DFT results

compound; case; functional; remark; lattice constant a [Å]; lattice parameter c [Å]
zinc and hafnium co-doped GaN, hexagonal BN-like polymorph with planarity enforced, 16.7% and 16.7% of cation sites respectively; stress-free, one quasi-random Ga32Zn8Hf8N48 cell; r²SCAN+rVV10; not checked against measurements; 3.391; 4.676